- metal-insulator-metal stack of monoclinic (010) HfO2 with (001) TiN electrodes and an additional oxygen dose of 3.7 × 10¹⁴ atoms/cm², O atom (bonded to 1 Al at 1.87 Å, 2 Hf at 2.08 to 2.56 Å and 1 Ti at 2.08 Å; bonded to the added Al; 2.0 Å into the monoclinic HfO2(010) from the electrode's outer plane) at Al on N's site (2.4 Å into the monoclinic HfO2(010) from the electrode's outer plane) in a stack: LAK ΔSCF on r²SCAN geometries (remark: atoms' shifts narrowly missed their lab check; one small model of the interface; includes a wider rearrangement of the stack; atoms move off their sites; the oxide's binding energies are probably too high) E_B(O 1s) relative to E_F, calibrated to one measured peak 531.21 eV
- fluorinated α-Al2O3(0001), with 15.3 F per nm², ligand transfer F* + AlCl(CH3)2 → Cl* + AlF(CH3)2, which hands Cl to a top Al atom (originally bonded to 3 O and 3 F), 1.37 nm² cell: r²SCAN+rVV10 (remark: not checked against measurements; a surface atom is also pulled from its site) reaction energy from the separated reactants to the adsorbed products, before desorption 0.71 eV
- methylated amorphous SiO2 (a model of SiOCH), with 2.8 Si-CH3 and 1.4 OH per nm², reaction O-H* + Ru(dmbd)(CO)3 → O-Ru(CO)3(dmbd·H)* (Ru(dmbd)(CO)3 = tricarbonyl(2,3-dimethylbutadiene)ruthenium), 1.45 nm² cell: r²SCAN+rVV10 (remark: not checked against measurements; one patch of a glass that a learned potential made; the slab may have a lower form) ΔE_rxn (separated reactants → adsorbed products) -0.70 eV
- In adatom on free-standing single-layer hexagonal BN with a four-atom vacancy (one N plus its three nearest neighbours) and 6 O-substituted rim atoms, as-landed position, N_sheet = 68 with PBC: r²SCAN+rVV10 ε_HOMO relative to E_vac on the atom's side -2.50 eV, lowest unoccupied eigenvalue aligned to the electrostatic vacuum potential on the atom's side -1.82 eV
- clean Mo(110) compared with amorphous TiO2 with an OH density of 4.1 nm⁻², initial uptake of MoOCl4 with no inhibitor, precursor pressure of 10 Pa: transition-state theory on rev-vdW-DF2//r²SCAN+rVV10 (no better than guessing on published processes) (remark: this method missed its lab check on sticking probabilities; first steps on ideal surfaces, not a film's selectivity; one patch of a glass that a learned potential made; this approach missed its lab check on selectivity; uptake on Mo(110) may be too high) log10[uptake rate on Mo(110) / uptake rate on TiO2] at 250 °C 0.9, log10[uptake rate on Mo(110) / uptake rate on TiO2] at 400 °C 1.8, log10[uptake rate on Mo(110) / uptake rate on TiO2] at 550 °C 2.3
- S-covered Ni(100) at a coverage of 8.3 S atoms/nm², starting from the clean surface, surface area of 0.96 nm² per cell: r²SCAN+rVV10 mean QTAIM (Bader) atomic charge of added S bonded to 4 Ni -0.47 e, mean S-Ni bond length for added S bonded to 4 Ni 2.180 Å
- amorphous In-Ga-Zn oxide (In:Ga:Zn = 1:1:2), In atom (bonded to 5 O and 1 H; to 5 O without the defect; 1.97 Å from the defect) at interstitial H (charge -1; as H on metal; nearest metals Zn at 1.5 Å, In at 2.0 Å, In at 3.3 Å, Zn at 3.6 Å and In at 3.7 Å): HSE06 on r²SCAN geometries (remark: such values missed their lab check, which had only other elements; a learned potential made the glass; usually not the lowest form at this charge; includes a lasting rearrangement of the glass) ¹¹⁵In NMR quadrupolar coupling parameter C_Q 290 MHz
- cubic InAs (F-43m), point defect Ge_As, charge state -1, free-carrier scattering neglected, defect concentration 1 × 10²⁰ cm⁻³: HSE06 (partly with r²SCAN force constants) + T-matrix and Boltzmann transport (remark: the same calculation in r2SCAN missed its lab check on dopants that give free carriers; the change in the bonds probably reaches beyond the atoms calculated) lattice thermal conductivity at 300 K with defect scattering from the mass difference only 27.3 W/(m·K)
- the gas-phase dissociative ionization e⁻ + InMe2(OH) → InMe(OH) + CH3⁺ + 2 e⁻: B2GP-PLYP-D3(BJ)//ωB97X-D3(BJ) (remark: not checked against measurements) 0 K thermochemical limit for the reaction 12.33 eV
- outward diffusion of H at the Co/Si-terminated CoSi2(110) surface, 1.2 H atoms/nm², from its most stable site up to 2.15 Å deep to that on the surface, no tunneling: r²SCAN+rVV10 + harmonic transition-state theory on rescaled rev-vdW-DF2 geometries and vibrations (remark: not checked against measurements) rate constant at 200 °C expressed as log₁₀(k/s⁻¹) 13.0, rate constant at 300 °C expressed as log₁₀(k/s⁻¹) 13.1, rate constant at 400 °C expressed as log₁₀(k/s⁻¹) 13.1
- incorporated water (one molecule, as H2O or two hydroxyls) in InGaZnO4 glass cooled at 270 K ps⁻¹, at a site beside a void where it rests at charge 0 as two hydroxyls, with O bonded to Ga at 1.97 Å, In at 2.31 Å, In at 2.33 Å, and O bonded to Ga at 1.94 Å, In at 2.22 Å: HISS (remark: a learned potential made the glass; not checked against measurements, and a related check on crystals missed; one site in one model) reaction energy for dissociation of the molecule into two hydroxyls -0.50 eV
- 4H-SiC, point defect Mg_C, 4H polytype, quasi-cubic (k) C site, charge +2, 2 unpaired electrons, Mg relaxed off the site, no free-carrier scattering, 1e20 defects/cm³, 300 K, relaxation-time approximation: PBEsol (partly with r²SCAN force constants) + T-matrix and Boltzmann transport (remark: the same calculation in r2SCAN missed its lab check on dopants that give free carriers; the defect's scattering is probably a little low; leaves out scattering by the defect's spin or reorientation; may not be converged in the phonon mesh; from a small supercell, whose images affect the defect strongly) phonon frequency at 50% thermal conductivity accumulation 2.3 THz, phonon MFP at 50% thermal conductivity accumulation 960 nm
- amorphous In-Ga-Zn oxide (In:Ga:Zn = 4:2:3), O atom (bonded to 1 In, 1 Ga and 1 Zn; 1.60 Å from the defect) at interstitial H (charge +1; as a hydroxyl; nearest metals Ga at 2.5 Å, In at 2.5 Å, In at 2.6 Å, Ga at 2.7 Å and In at 2.8 Å): HSE06 on r²SCAN geometries (remark: such values missed their lab check; a learned potential made the glass) ¹⁷O quadrupole coupling C_Q (eQV_zz/h) -2.66 MHz
- monoclinic HfO2(001) slab supported on non-crystalline SiO2, O atom (bonded to 3 Hf at 2.04 to 2.13 Å; 2.6 Å from the defect's centre; 4.5 Å into the monoclinic HfO2 from the interface) at interstitial H (charge -1; 4.5 Å into the monoclinic HfO2 from the interface) in a stack: r²SCAN ΔSCF on HSE06 geometries (remark: atoms' shifts narrowly missed their lab check; one small model of the interface) O 1s CLS vs. the average BE in the defect-free m-HfO2 interior -0.44 eV
- wurtzite AlN containing 33.3 at.% lanthanum relative to total cations, (0001) film, +1% biaxial strain, one Al32La16N48 SQS: DFT (PBEsol) (remark: the same calculation in r2SCAN+rVV10 missed its lab check) high-frequency dielectric constant perpendicular to the c axis 6.67, extraordinary component of the high-frequency dielectric tensor, E ∥ c 6.61
- fcc Rh Σ11 (113)[1-10] symmetric tilt GB with Co at the boundary, taking the place of rhodium atoms, 2.78 solute atoms per square nanometre: r²SCAN + Landauer transport (remark: this method missed its lab check on pure metals' clean boundaries; what a magnetic solute adds depends strongly on the functional; may not be converged) specific resistance for spin-up electrons 0.566 fΩ m², specific resistance of the spin-down channel 0.516 fΩ m²
- antiferrodistortive TiSrO3, point defect Al_Ti, charge +1, spin 1, about C1 symmetry, nucleus: Sr with 12 O at 2.66 to 2.86 Å, 2.84 Å from the atom with the most spin: PBEsol on HSE06 geometries (remark: some of the distortion may be the host's own) ⁸⁷Sr quadrupolar coupling constant C_Q 11.2 MHz, ∫(ρ↑ − ρ↓) dV over the atom's Voronoi cell -0.003 electrons
- nitrogen dangling bond (two silicon neighbors) with added hydrogen close to the interface between Si2N2O and (001) silicon, within non-crystalline Si2N2O, 0.4 Å from interface no. 1: hybrid DFT (HSE06) (remark: one site in one model) total spin moment in charge state +1 1 μB, largest local magnetic moment by Hirshfeld analysis, on Si, charge state +1 0.22 μB
- H-terminated Si(100)-(2×1) (one H per dimer atom), etch step F2(g) → F (on a further Si and a further Si) + F (on a further Si), with the surface's Si-Si and Si-Si parted (the first reaction of F2 near the Si-O back bond of (*O)2(*SiH)SiH; O inserted in two of its back bonds), simulation cell of 1.18 nm²: HSE06-D3(BJ)//r²SCAN+rVV10 (remark: not checked against measurements) ΔE (separated reactants → product) -5.37 eV
- clean (100) surface of MgO following HF adsorption to a coverage of 2.8 molecules/nm², surface area of 1.41 nm² per cell: r²SCAN+rVV10 (remark: a rebuilt layer, which a real surface needn't reach; from a provisional projection) ICOHP_avg,before of retained O–Mg back bonds for surface O that ends up bonded to 1 added H -1.45 eV, average O-Mg back-bond ICOHP after surface modification (unbroken bonds, surface O with 1 added H) -1.14 eV
- fluorinated monoclinic HfO2(-111) surface at a F coverage of 18.3 nm⁻², ligand transfer F* + AlCl3 → Cl* + AlFCl2, which hands Cl to a top Hf atom (originally bonded to 5 F and 3 O), surface area of 1.31 nm² per cell: r²SCAN+rVV10 (remark: not checked against measurements; other bonds change too; the starting site has a lower form; the surface is metastable, as it has a lower form) energy change of reaction, separated reactants to products after desorption 0.22 eV
- reaction Ni(cyclo[CCHCHCHCH])(Cp)* → Ni(Cp)* + cyclo[CCHCHCHCH]* on Si-terminated NiSi2(111): rev-vdW-DF2 (remark: this method puts whole depositions too far uphill) ΔE_rxn (species adsorbed separately) -0.80 eV
- gas-phase reaction Zn(nPr)Cl → ZnHCl + propene: ωB97M-V//PBE0-D3(BJ) (remark: not checked against measurements) 298 K reaction enthalpy 95.4 kJ/mol, Δ_rG (298 K, 1 bar) 52 kJ/mol, Δ_rG (500 K, 1 bar) 21 kJ/mol, Δ_rG (700 K, 1 bar) -10 kJ/mol
- Mg/Si co-substituted wurtzite GaN with cation-site fractions of 25% Mg and 25% Si, 0 GPa, Ga24Mg12Si12N48 quasirandom supercell, single configuration: DFT (r2SCAN) (remark: not checked against measurements) static relative permittivity ε_r normal to c at constant strain 9.44, ε_33^S (static) 10.29
- anatase TiO2 co-doped with 1 V on Ti and 1 N on O sites per 8 formula units, most stable of the configurations considered, cell and ions relaxed without stress, Cm (No. 8), a ≤ b along the ideal anatase axes: r²SCAN+rVV10 (remark: this method missed its lab check) ω_soft (E ∥ a) 259 cm^-1, b-axis soft-mode frequency 173 cm^-1, c-axis soft-mode frequency 295 cm^-1, relative contribution of the soft mode to the lattice dielectric constant along a 0.75, proportion of the ionic dielectric response along b arising from the soft phonon 0.15, fraction of the c-axis ionic permittivity due to the soft mode 0.29
- first transition state in the aqueous cleavage of the Si-C bond of Si(OH)3-C(SiH3)3 (a cluster model of SiC or SiCO) by acid hydrolysis with H3O⁺, 3 further explicit waters, etchant at 1 mol/L, associative path; at this point: Si-O forms: B3LYP-D4/C-PCM length of the Si–C bond to the leaving group 1.878 Å, imag. freq. (abs. value) 67 cm^-1, length of the partially formed Si-O bond 2.268 Å, entering group–reaction centre–leaving group angle 85 degrees
- bare (100) face of TiN, surface Ti atom (bonded to 5 N, and to O and Mo of the adsorbate; 0.1 Å above the adsorbate-free surface's top heavy atom) beside the adsorbed product of the step MoO2Cl2 → MoO2Cl* + Cl*, θ = 0.86 nm⁻²: r²SCAN+rVV10 (remark: the product may have lower forms) minimum Ti–N bond length 2.11 Å, longest Ti–N bond length 2.25 Å, surface–adsorbate Ti–O bond length 2.01 Å, surface–adsorbate Ti–Mo bond length 2.45 Å
- otherwise clean Si0.75Ge0.25(001)-2×1, reaction Cl* + H* → HCl(g) (recombinative desorption) at neighbouring atoms of two dimers in one row (Si-Cl and Si-H), A = 2.41 nm² per surface cell: HSE06-D3(BJ)//r²SCAN+rVV10 (remark: r2SCAN+rVV10 missed its lab check on barriers; no saddle was found; one random arrangement of the alloy) forward reaction barrier, E_a,fwd 2.56 eV
- C (Fd-3m), interstitial N, charge -1, no free-carrier scattering, 1e20 defects/cm³: PBEsol (partly with r²SCAN force constants) + T-matrix and Boltzmann transport (remark: the same calculation in r2SCAN missed its lab check on dopants that give free carriers; from a small supercell, whose images affect the defect strongly) avg. phonon-defect relaxation rate 1/τ_def (f = 4 THz) 0.18 ns⁻¹, avg. phonon-defect relaxation rate 1/τ_def (f = 6 THz) 1.1 ns⁻¹, avg. phonon-defect relaxation rate 1/τ_def (f = 8 THz) 5.9 ns⁻¹, avg. phonon-defect relaxation rate 1/τ_def (f = 12 THz) 62 ns⁻¹, avg. phonon-defect relaxation rate 1/τ_def (f = 16 THz) 110 ns⁻¹, avg. phonon-defect relaxation rate 1/τ_def (f = 24 THz) 89 ns⁻¹
- gas-phase negative ion formation via e⁻ + InFI → InI + F⁻: CCSD(T)//ωB97X-D3(BJ) (remark: not checked against measurements) 0 K thermochemical limit for the reaction -0.49 eV
- amorphous mixed oxide of indium, gallium and zinc in the atomic proportions 3:1:2, O atom (neighbours Zn at 1.95 Å (which has 3 O), In at 2.17 Å (6 O), In at 2.20 Å (6 O), In at 2.23 Å (6 O); 2.58 Å from the defect) at interstitial H (charge 0; as H on metal; nearest metals Zn at 1.7 Å, Zn at 1.8 Å, Zn at 3.0 Å, In at 3.6 Å and In at 3.7 Å): DFT (r2SCAN) (remark: a learned potential made the glass; the structure isn't a minimum in HSE06; this form is never the stable one in HSE06) local s spin magnetization inside the PAW sphere 0.003 electrons, p component of the local spin magnetization in the PAW sphere 0.100 electrons
- elementary step Mo(C6H6)(CO)3* + O* → Mo(C6H6)(CO)2* + CO2* on Mo(110): r²SCAN+rVV10//rev-vdW-DF2 (remark: the same calculation in rev-vdW-DF2 missed its lab check) ΔE‡ from the separately adsorbed reactants 2.45 eV